| Formula | Symmetry | Theory | Density of states N(E) averaged over approximately E$_F$ ± 0.2 eV [states/eV per atom] | Average Fermi velocity [10⁵ m/s] |
|---|---|---|---|---|
| LaSc$_2$Ni | No. 123 | HISS+SOC | 0.830 | 4.127 |